When a neutral Ta vacancy (site 1 of 3) in HfTa5C5 in C2/m (33-atom cell) is calculated with optB88-vdW, the N(E) within ~0.4 eV of EF is 0.299 states/eV per atom.
When Pt substituting for Au in NbAu2 in Cmcm (1 in 24) is calculated with vdW-DF, the N(E) within ~0.4 eV of EF is 0.634 states/eV per atom.
We ran optB88-vdW on ScNiGa4 in P21/m and found that its N(E) within ~0.4 eV of EF is 0.315 states/eV per atom.
We ran GGA-PBEsol on a neutral Ni vacancy in Y3Ni2Zn in P4/mmm (24-atom cell) and found that its N(E) within ~0.4 eV of EF is 0.752 states/eV per atom.
When a neutral vacant nitrogen site (next to 2 V and 4 W) in W3VN4 in Pmm2, orthorhombic (32-atom host supercell) is calculated with r2SCAN+SOC, the N(E) within ~0.4 eV of EF is 0.416 states/eV per atom.
We ran GGA-PBEsol on antimony incorporated on the tin sublattice in tin carbide in R-3m, rhombohedral (1 of 14 replaced) and found that its N(E) within ~0.4 eV of EF is 0.210 states/eV per atom.
We ran HSE on bromine incorporated on the tellurium sublattice in BiLa2Te in R-3m, rhombohedral (1 of 7 replaced) and found that its N(E) within ~0.4 eV of EF is 0.393 states/eV per atom.
When RhFe4Cr in F-43m, cubic is calculated with GAM, the N(E) within ~0.4 eV of EF is 1.083 states/eV per atom, the spin polarization P close to the Fermi level is 21.68 % and the largest atomic spin magnetic moment is 3.037 μ_B.
When bismuth incorporated on the silicon sublattice in PdSc6Si2 in P31m, trigonal (1 of 6 replaced) is calculated with HSE (remark: doubtful: the cells may differ in a second way, such as a distortion that only some of them made, so their differences needn't come from the stated change), the N(E) within ~0.4 eV of EF is 0.753 states/eV per atom.
When Cu5AgPd2 in I4/mmm, tetragonal is calculated with r²SCAN, the N(E) within ~0.4 eV of EF is 0.314 states/eV per atom.
We ran r²SCAN on GaInFe6B in P-6, hexagonal and found that its N(E) within ~0.4 eV of EF is 0.491 states/eV per atom, its spin polarization P close to the Fermi level is -60.84 %, its largest atomic spin magnetic moment is 2.763 μ_B, its mL (most magnetic element) is 0.066 μ_B and its mixing enthalpy with respect to P-62m Fe6Ga2B and P-62m Fe6In2B is 19.75 meV/atom.
We ran WC on Ga6Mg2Ba in Immm, orthorhombic and found that its N(E) within ~0.4 eV of EF is 0.325 states/eV per atom.
We ran BEEF-vdW on SrPtSb2 in Cmcm and found that its N(E) within ~0.4 eV of EF is 0.377 states/eV per atom.
When InPd6Sb in I4/mmm, tetragonal is calculated with GGA-PBEsol, the N(E) within ~0.4 eV of EF is 0.519 states/eV per atom and the highest zone-center phonon frequency of the computed cell is 189.2 cm⁻¹.
When Fe substituting for Mn in LiCu3MnSe4 in P-43m (1 in 4) is calculated with GGA-PBEsol, the N(E) within ~0.4 eV of EF is 0.409 states/eV per atom, the spin polarization P close to the Fermi level is 79.42 %, the net spin magnetisation per cell is 13 μ_B and the largest atomic spin magnetic moment is 3.062 μ_B.
We ran GGA-PBEsol on a neutral antimony-on-titanium antisite defect in Ni9TiSb2 in P4/mmm, tetragonal (48-atom host supercell) and found that its N(E) within ~0.4 eV of EF is 0.669 states/eV per atom.